Computed values

Sn (tin) (P63/mmc), (0001) facet, 7.5 Å thick hydrogen-passivated film by PBE → VBM depth below vacuum 4.82 eV
Hf2ZrSe6 (P-31m), sheet, 3 layers by LDA → VBM depth below vacuum 5.69 eV